Simulation summary

G0W0@ωB97X-D3(BJ)//ωB97X-D3(BJ) run on gaseous SiF2(NH2)2, name: diaminodifluorosilane (remark: not checked against measurements) finished: E_B of occupied level 11 (numbered from the HOMO, degenerate levels grouped) = 27.5 eV, E_B of occupied level 12 (numbered from the HOMO, degenerate levels grouped) = 37.1 eV